r2SCAN+rVV10 predicts that hexagonal Y₄As₂Se₃ (space group P6₃/mmc, No. 194) has a ρ_calc of 5.08 g cm⁻³, a formation energy ΔEcp relative to the most competing phases of 112 meV/atom and a cohesion energy of 5.43 eV atom⁻¹. r²SCAN gives orthorhombic Ti₈Si (space group Fmmm, No. 69) a maximum local magnetic moment of 0.68 μB, a saturation magnetisation μ_0M_s of 0.04 T, a Fermi-level spin polarization magnitude of 10 % and an energy of the lowest non-ferromagnetic order relative to the ferromagnetic state of -19 meV per magnetic atom. r²SCAN gives orthorhombic KCuMoO₄(OH) (space group Pnma, No. 62) a largest altermagnetic band splitting of 0.06 eV, an average altermagnetic spin splitting of 0.006 eV and an energy gain of the most stable altermagnetic configuration over the lowest non-altermagnetic one of 0.3 meV per magnetic atom. r2SCAN+rVV10 predicts that monoclinic HgAlSiSb₃ (space group Pm, No. 6) has an E_f of -0.02 eV atom⁻¹. r²SCAN gives orthorhombic MgTaO₃ (space group Pbcn, No. 60) a calculated direct band gap of 1.18 eV. HSE06 predicts that triclinic NiCO₃·5H₂O (space group P1, No. 1) has a calculated direct band gap of 5.86 eV. r2SCAN+rVV10 predicts that Mn5PtAs2 (space group P4/nmm) has a magnetization M of 0.09 μB/atom. r2SCAN, harmonic gives trigonal Cs₂₆Al₂P₆Te₇ (space group P3̄, No. 147) a softest optical mode frequency at the Γ point (r2SCAN, negative for an unstable mode) of -11 cm⁻¹, a r2SCAN maximum zone-center phonon frequency without the nonanalytic correction of 410 cm⁻¹, a wavenumber of the largest imaginary mode at the r²SCAN level (written as negative, 0 if absent) of -11 cm⁻¹ and a highest phonon frequency calculated with r2SCAN of 419 cm⁻¹. r²SCAN gives CaB2H8 (space group Ccce) a calculated band gap of 0.46 eV. r²SCAN gives tetragonal Ti₃FeCo₄B₂ (space group P4/mbm, No. 127) (remark: the magnetic order is undecided) a maximum local magnetic moment of 1.06 μB, a saturation magnetisation μ_0M_s of 0.15 T and a Fermi-level spin polarization magnitude of 78 %. r2SCAN+U gives LiCrHP2O7 (space group P-1) a G-modulus of 27 GPa and a Young's modulus E of 67 GPa. the RPA on formation and cohesion (on r2SCAN's orbitals) predicts that cubic CO₂ (space group Pa3̄, No. 205) has a RPA-calculated E_form of -1.39 eV atom⁻¹ and an E_coh (RPA) of 5.39 eV atom⁻¹. As measured, As2Se3 (amorphous) has an optical gap of 1.73 eV (300 K, bulk glass). r2SCAN+D4 predicts that monoclinic As₂Se₃ (space group C2/m, No. 12) has a calculated band gap of 0.76 eV. HSE06 predicts that SrCe2Se4 (space group I-42d) has a calculated direct band gap of 2.67 eV. r²SCAN gives the (0001) face of rhombohedral ScTiFeCo₃GaAl (space group R3m, No. 160) a surface energy per unit area of 2.01 J/m^2. r²SCAN predicts that Gd2IrO5 (space group P21) has a volume per atom of 12.7 A^3/atom. PBEsol predicts that tetragonal Ac₈Ru₄O₁₉ (space group P4̄, No. 81) has a bulk modulus B0 of 112 GPa. r²SCAN gives tetragonal DyMn₄Si₂ (space group P4₂/mnm, No. 136) a bulk modulus B0 of 81 GPa. diffusion Monte Carlo on cohesion (with LDA's fixed nodes, against r2SCAN) gives rhombohedral Mg₂Be₂ON₂ (space group R3̄m, No. 166) a ΔE_coh (DMC − DFT) of -0.15 eV atom⁻¹. r²SCAN predicts that monoclinic Ti₅NbC₅ (space group C2/m, No. 12) has a G-modulus of 167 GPa and a Young's modulus E of 406 GPa. r2SCAN+U predicts that monoclinic Zn₁₁Fe₂O₁₄ (space group P2/m, No. 10) has a ρ_calc of 5.58 g cm⁻³ and a formation energy ΔEcp relative to the most competing phases of 16 meV/atom. r²SCAN predicts that CaC2As2 (space group Pm) has a ρ_calc of 4.06 g cm⁻³, a formation energy ΔEcp relative to the most competing phases of 65 meV/atom, a cohesion energy of 5.07 eV atom⁻¹ and a DOS at EF of 0.15 per eV per atom. r²SCAN gives tetragonal Ca₂AlVO₆ (space group I4₁/a, No. 88) a volume per atom of 12.0 A^3/atom. r²SCAN gives trigonal MgCoC (space group P3m1, No. 156) a volume per atom of 13.7 A^3/atom.